First-principles data

Formula	System	Theory	Remark	Internuclear distance r between the attacked silicon and the leaving carbon [angstrom]	Interatomic distance from the attacked Si center to the S of the reacting molecule [angstrom]	Distance between the attacking molecule's sulfur and the transferring hydrogen [angstrom]	Distance d(C–H) between the leaving and transferred atoms [angstrom]
organosilicate glass (SiCOH) with one methyl group to three Si (modelled as Si30C10O55H30)	reaction Si-CH3 + H2S → Si-SH + CH4 of one molecule with one Si-CH3 bond, at one 1.84 Å bond picked for a low transition state, with the attacked Si bonded to 3 O and 1 C, and the leaving C to 3 H and 1 Si at angles of 109°, 111° and 112° to the bond, with the molecule beside it, before it reacts	r²SCAN+rVV10	the glass is a bond-switching model	1.84	4.34	1.34	3.89